[HSE06@PBE] Al5InN6 (space group #156), at 20 GPa: theoretical direct band gap = 2.814 eV
[GLLB-SC] GaScYN3 (space group #156): theoretical direct band gap = 3.285 eV
[HSE06@PBE] Sn2GeSi3N8 (space group Pm), -2.4% uniaxial strain along [001]: theoretical direct band gap = 3.127 eV
[HSE06@PBE] AlGaIn2N4 (space group #6), +1.8% shear, axes [001] and [010]: theoretical direct band gap = 1.826 eV